When In2TeSe (P-6m2) is calculated with r2SCAN+rVV10, the K_0 is 25 GPa.
When NaMn2ScO4 (No. 166) is calculated with r2SCAN+U, the calculated density is 4.05 g/cm³ and the signed distance to the hull of all other phases (positive above) is 25 meV/atom.
We ran r²SCAN on Y2Sn2Te (Amm2) and found that its formation energy is -1.03 eV per atom.
We ran r2SCAN+rVV10 on Mn5TeCl9 (No. 164) (remark: the magnetic order is undecided) and found that its magnetization M is 0.27 μB per atom.